{"formula": "Ti12Ir2CuNi", "sg": "Fm-3, cubic", "xc": "r2SCAN", "DOS within ~0.4 eV of EF [states/eV per atom]": 1.222, "Ti6IrCu–Ti6IrNi mixing energy (Pm-3 endmembers as reference) [meV per atom]": -1.929}